Calculated properties

compound & symmetry & system & method & remark & result \\
\hline
ZB GaAs & - & pair made of a beryllium atom occupying a gallium lattice site and a sulfur atom occupying an arsenic lattice site, in its lowest form at each charge & DFT-HSE06 & - & change in formation energy at a hydrostatic volume change of -1.5% (charge 0) -118 meV; change in formation energy at a hydrostatic volume change of +1.5% (charge 0) 112 meV; change in formation energy at -2% biaxial strain in the (001) plane (charge 0) -189 meV; change in formation energy at +2% biaxial strain in the (001) plane (charge 0) 164 meV; change in formation energy at -1% strain under uniaxial stress along [110] (charge 0) -45 meV; change in formation energy at +1% strain under uniaxial stress along [110] (charge 0) 42 meV \\
4H-SiC & P63mc & As on Si's site next to a vacancy of Si, in its lowest form at each charge & DFT-HSE06 & the spin is unsure; not checked against measurements & change in formation energy at a hydrostatic volume change of -1.5% (charge -1, Fermi level at the valence band top) 101 meV; change in formation energy at a hydrostatic volume change of +1.5% (charge -1, Fermi level at the valence band top) -112 meV; change in formation energy at -2% biaxial strain in the (001) plane (charge -1, Fermi level at the valence band top) 53 meV; change in formation energy at +2% biaxial strain in the (001) plane (charge -1, Fermi level at the valence band top) -399 meV; change in formation energy at -1% strain under uniaxial stress along [100] in the most favourable orientation (charge -1, Fermi level at the valence band top) -40 meV; change in formation energy at +1% strain under uniaxial stress along [100] in the most favourable orientation (charge -1, Fermi level at the valence band top) -98 meV \\
monoclinic HfO₂ & - & pair made of a titanium atom occupying a hafnium lattice site and an yttrium atom occupying a hafnium lattice site, in its lowest form at each charge & DFT-HSE06 & the pair may not be bound; the supercell may bias an open shell's anisotropy; not checked against measurements & change in formation energy at a hydrostatic volume change of -1.5% (charge -2, Fermi level at the valence band top) 137 meV; change in formation energy at a hydrostatic volume change of +1.5% (charge -2, Fermi level at the valence band top) -111 meV; change in formation energy at -2% biaxial strain in the (001) plane (charge -2, Fermi level at the valence band top) 330 meV; change in formation energy at +2% biaxial strain in the (001) plane (charge -2, Fermi level at the valence band top) -268 meV; change in formation energy at -1% strain under uniaxial stress along [100] (charge -2, Fermi level at the valence band top) 107 meV; change in formation energy at +1% strain under uniaxial stress along [100] (charge -2, Fermi level at the valence band top) -108 meV \\